DFT results

Formula, Symmetry, Method, Energy of mixing from Fe2Ga and Ru2Ga in the Cmcm structure [meV/atom]
FeGa2Ru3, No. 38, PET-OMat-S (machine-learned potential), -7.713